DFT results

Task: estimate the DFT (LDA) result for cubic MnPd₂Ga (space group Fm-3m).
Answer: net spin moment 1.00 μ_B/atom

Q: What does DFT-PBEsol give for orthorhombic Y₂Co₂In (space group Immm) (in the Y₂Ir₂In lattice)?
A: The net spin moment is 0.14 μ_B/atom.